First-principles data

(-111)-oriented monoclinic ZrO2 after surface hydroxylation (4.5 × 10¹⁴ OH/cm² in bridging sites), C atom (in C16H41HfN4; bonded to 3 H and C; one of 8 alike) of reacted Hf(NEt2)4 (turned into C16H41HfN4 (with H from the slab, on O)), surface concentration Γ = 0.56 nm⁻² by r2SCAN ΔSCF on r2SCAN+rVV10 geometries (remark: not checked against measurements; other products may be lower) => core-level C 1s binding-energy shift (relative to C bonded to 3 H and C in gaseous Hf(NEt2)4) -0.32 eV, initial-state part of the C 1s shift (relative to C bonded to 3 H and C in gaseous Hf(NEt2)4) 0.29 eV, final-state (screening) part of the C 1s shift (relative to C bonded to 3 H and C in gaseous Hf(NEt2)4) -0.61 eV
model 4 of the polar SiO2/4H-SiC interfaces, C atom (bonded to 1 C at 1.52 Å and 3 Si at 1.96 to 2.01 Å; 1.6 Å from the defect's centre; 1.3 Å into the 4H-SiC from the interface at the Si face (0001) of 4H-SiC) at a regular C-C bond with added F (charge +1; 0.2 Å into the 4H-SiC from the interface at the Si face (0001) of 4H-SiC) in a stack by r2SCAN ΔSCF on HSE06 geometries (remark: atoms' shifts narrowly missed their lab check; one small model of the interface; the passivant doesn't stay bonded at the defect; a bond of the stack has broken; the named bond stays whole, and another breaks) => C 1s CLS vs. the same atom with the defect absent 0.98 eV
(101)-oriented α-cristobalite SiO2 with a single-silanol surface concentration of 4.9 × 10¹⁴ cm⁻², C atom (in C16H36MgN4; bonded to 3 H and C; C-C 1.50 Å; one of 2 alike) of reacted bis(N,N'-diisopropylacetamidinato)magnesium (turned into C16H36MgN4 (with H2 from the slab, on O)), surface concentration Γ = 0.61 nm⁻² by r2SCAN ΔSCF on r2SCAN+rVV10 geometries (remark: not checked against measurements; other products may be lower) => core-level C 1s binding-energy shift (relative to C bonded to 3 H and C in gaseous Mg(iPr-amd)2, C-C 1.51 Å) 1.11 eV, initial-state part of the C 1s shift (relative to C bonded to 3 H and C in gaseous Mg(iPr-amd)2, C-C 1.51 Å) 1.56 eV, final-state (screening) part of the C 1s shift (relative to C bonded to 3 H and C in gaseous Mg(iPr-amd)2, C-C 1.51 Å) -0.45 eV
Ru(0001) with one hcp-bound O atom per four top-layer Ru atoms (2×2 periodicity), C atom (bonded to 2 F, and to 2 Ru of the surface) of intact adsorbed CF2, surface concentration Γ = 0.99 nm⁻² by PBEsol ΔSCF on r2SCAN+rVV10 geometries (remark: not checked against measurements; at best metastable, as a reacted form is lower) => E_B(C 1s) + Φ(adsorbate-free surface) − E_B(C 1s of C bonded to 2 F in gas-phase CF2) -5.89 eV
hydroxylated α-Al2O3(0001) (15.3 bridging OH/nm²), C atom (in C7H11NZr; bonded to 3 H and N; one of 2 alike) of the adsorbed product of the step O-H* + O-Zr(C5H5)(NMe2)2* → (O)2Zr(C5H5)(NMe2)* + HNMe2 (earlier: ZrCp(NMe2)3 binds at O-H and loses NMe2 as HNMe2), surface concentration Γ = 0.73 nm⁻² by HSE06 ΔSCF on r2SCAN+rVV10 geometries (remark: not checked against measurements; the product may have lower forms) => C 1s XPS peak shift on the binding-energy scale, referenced to the C site bonded to 3 H and N in the gas-phase ZrCp(NMe2)3 precursor -1.33 eV
adsorbate-free Mo (110) facet, C atom (bonded to 3 C, and to Mo of the surface) of intact adsorbed Ru(EtCp)2, surface concentration Γ = 0.89 nm⁻² by r2SCAN ΔSCF on r2SCAN+rVV10 geometries (remark: not checked against measurements; partly dissociated, with a bond stretched by over 18%) => core-level C 1s binding-energy shift (relative to C bonded to 3 C and Ru in gaseous Ru(EtCp)2, after adding the adsorbate-free surface's work function) -0.76 eV, initial-state part of the C 1s shift (relative to C bonded to 3 C and Ru in gaseous Ru(EtCp)2, after adding the adsorbate-free surface's work function) 1.76 eV, final-state (screening) part of the C 1s shift (relative to C bonded to 3 C and Ru in gaseous Ru(EtCp)2, after adding the adsorbate-free surface's work function) -2.52 eV
bare θ-TaN(0001), ending in Ta, C atom (in C2H5; bonded to 2 H and C, and to 3 Ta of the surface) of reacted EtSH (split into C2H5 (on Ta), S (on Ta) and H (on Ta)), surface concentration Γ = 1.12 nm⁻² by PBEsol ΔSCF on r2SCAN+rVV10 geometries (remark: not checked against measurements; the surface is metastable, as it has a lower form; other products may be lower) => core-level C 1s binding-energy shift (relative to C bonded to 2 H, C and S in gaseous EtSH, after adding the adsorbate-free surface's work function) -1.55 eV
amorphous InGaZnO4 with 6.9 OH per nm², C atom (bonded to 3 H and N; one of 6 alike) of intact adsorbed Ga(NMe2)3, coverage 0.86 per nm² by HSE06 ΔSCF on r2SCAN+rVV10 geometries (remark: not checked against measurements; one small patch, and a learned potential made the glass; the surface is metastable, as it has a lower form; a bond of the surface opens) => core-level C 1s binding-energy shift (relative to C bonded to 3 H and N in gaseous Ga(NMe2)3) -0.34 eV
bare InP(110), C atom (bonded to 3 H and N; one of 2 alike) of intact adsorbed SiMe3(NMe2), coverage 0.68 per nm² by r2SCAN ΔSCF on r2SCAN+rVV10 geometries (remark: not checked against measurements) => C 1s core-level shift relative to C bonded to 3 H and one N in gas-phase SiMe3(NMe2) -0.60 eV, initial-state contribution to ΔE_B(C 1s), referenced to the C site with one N and 3 H neighbors in (CH3)3SiN(CH3)2(g) 1.20 eV, final-state (relaxation) part of the C 1s binding-energy shift vs C bound to 3 H and one N in gaseous (dimethylamino)trimethylsilane -1.80 eV
hydroxylated monoclinic HfO2(001), with 7.6 bridging OH per nm², C atom (in C3H8HfN; bonded to 3 H and N) of the adsorbed product of the step O-H* + (O)2Hf(NEtMe)2* → (O)3Hf(NEtMe)* + HNEtMe (earlier: Hf(NEtMe)4 binds at O-H and loses NEtMe as HNEtMe, then the grafted group loses NEtMe as HNEtMe to another O-H), coverage 0.95 per nm² by PBEsol ΔSCF on r2SCAN+rVV10 geometries (remark: not checked against measurements; the product may have lower forms) => carbon 1s core-electron binding-energy shift relative to C bonded to 3 H and N in gaseous Hf(NEtMe)4, averaged over 4 such atoms 0.07 eV
clean β-Ga2O3(010) surface, C atom (in C4H10Ga; bonded to 3 H and C; 3.0 Å above the adsorbate-free surface's top heavy atom) of reacted GaEt3 (split into C4H10Ga (on O) and C2H5 (on Ga)), surface concentration Γ = 0.73 nm⁻² by r2SCAN ΔSCF on r2SCAN+rVV10 geometries (remark: not checked against measurements; the surface is metastable, as it has a lower form; other products may be lower) => ΔE_B(C 1s) relative to C bound to 3 H and C in the free Ga(C2H5)3 molecule 0.42 eV, initial-state part of the C 1s shift (relative to C bonded to 3 H and C in gaseous GaEt3) 1.35 eV, final-state (screening) part of the C 1s shift relative to C bonded to 3 H and C in gaseous GaEt3 -0.93 eV
bare hexagonal La2O3(0001), C atom (bonded to 2 O and C, and to O and La of the surface) of intact adsorbed acetic acid, coverage 0.83 per nm² by HSE06 ΔSCF on r2SCAN+rVV10 geometries (remark: not checked against measurements; at best metastable, as a reacted form is lower; a little less sure, as it converged slowly) => ΔBE(C 1s) vs. C bonded to 2 O and C in AcOH(g) -2.15 eV
adsorbate-free W (110) facet, C atom (bonded to H, 2 C and Ru; one of 4 alike) of intact adsorbed Ru(EtCp)2, surface concentration Γ = 0.88 nm⁻² by r2SCAN ΔSCF on r2SCAN+rVV10 geometries (remark: not checked against measurements; partly dissociated, with a bond stretched by over 18%; a charge-transfer final state, so the main line may lie higher) => core-level C 1s binding-energy shift (relative to C bonded to H, 2 C and Ru in gaseous Ru(EtCp)2, a mean over 4 such atoms, after adding the adsorbate-free surface's work function) -0.31 eV, final-state (screening) part of the C 1s shift (relative to C bonded to H, 2 C and Ru in gaseous Ru(EtCp)2, a mean over 4 such atoms, after adding the adsorbate-free surface's work function) -2.03 eV
clean (001)-oriented C54 TiSi2 surface, C atom (bonded to O and S, and to Si and Ti of the surface) of intact adsorbed COS, surface concentration Γ = 0.64 nm⁻² by r2SCAN ΔSCF on r2SCAN+rVV10 geometries (remark: not checked against measurements; the thin slab distorts; the surface is metastable, as it has a lower form; partly dissociated, with a bond stretched by over 18%) => C 1s BE shift (adsorbate-free surface WF added, ref. C bound to O and S in COS gas) -6.59 eV, initial-state part of the C 1s shift (relative to C bonded to O and S in gaseous COS, after adding the adsorbate-free surface's work function) -2.01 eV, final-state (screening) part of the C 1s shift (relative to C bonded to O and S in gaseous COS, after adding the adsorbate-free surface's work function) -4.58 eV
4H-SiC, Os_{Si}, 4H polytype, charge 0, on the Si site with 4 C at 1.89 to 1.90 Å, atom: C with 3 Si at 1.88 Å and 1 Os at 1.99 Å, 2.0 Å from the defect by r2SCAN ΔSCF (remark: such values missed their lab check) => C 1s core-level shift relative to the same site in the perfect crystal 0.12 eV, ΔE_B(C 1s) relative to the perfect-crystal C site average 0.15 eV, initial-state C 1s binding-energy shift with respect to the corresponding site in the pristine crystal 0.38 eV, ΔE_B(C 1s) due to final-state effects (vs. the same site in the pristine host) -0.26 eV
adsorbate-free Cu (100) facet, C atom (bonded to 3 H and C) of intact adsorbed acetic acid, surface concentration Γ = 0.99 nm⁻² by PBEsol ΔSCF on r2SCAN+rVV10 geometries (remark: not checked against measurements; the hole is probably overscreened in this small cell; a charge-transfer final state, so the main line may lie higher) => C 1s binding energy shift with respect to C bound to 3 H and another C in gaseous AcOH (adsorbate-free surface's work function added) -0.68 eV